First-principles data

r2SCAN+rVV10 gives monoclinic Cd$_{14}$GeSe$_{16}$ (space group Cm, No. 8) a K$_{0}$ of 43 GPa.

r2SCAN+U gives triclinic Mg$_{24}$CrV$_{5}$O$_{30}$ (space group P-1, No. 2) a K$_{0}$ of 169 GPa.

r2SCAN+rVV10 predicts that orthorhombic Li$_{4}$Ra$_{3}$Bi$_{4}$ (space group Immm, No. 71) has a K$_{0}$ of 30 GPa.

r²SCAN gives tetragonal ThRu$_{2}$Si$_{2}$ (space group I4/mmm, No. 139) a K$_{0}$ of 175 GPa.